Within r²SCAN+rVV10 shifted to the HSE06 gap, C₈H₇BF₃K in Pca2₁ is found to have a static refractive index n(0) of 1.66, a high-frequency dielectric constant of 2.76, a RI at 589 nm of 1.71, a static electronic birefringence of 0.262, a birefringence Δn at 589 nm of 0.322 and a constringence of 17.
Within r²SCAN+rVV10, Cs3Tl3SrBr8 in R-3m is found to have a 5p-projected electron count per Cs site in the occupied bands of 6.0, a cesium 5p band centre (filled states only, valence band top at zero) of -7.09 eV, a 6s-projected electron count per Tl site in the occupied bands of 2.0, a thallium 6s band centre (filled states only, valence band top at zero) of -3.23 eV, a 6p-projected electron count per Tl site in the occupied bands of 0.8 and a 4p-projected electron count per Br site in the occupied bands of 5.6.